Computed values

- bare α-quartz SiO2(0001), closed by siloxane bridges, band of the C-H stretch of CH3 bonded to N (one mode per cell) at the reacting site after the step SiMe3(NMe2) → SiMe3* + NMe2*, 1.4 nm² cell: DFT (PBEsol) (remark: the product may have lower forms) d_avg of the bonds involved in the stretching mode 1.097 Å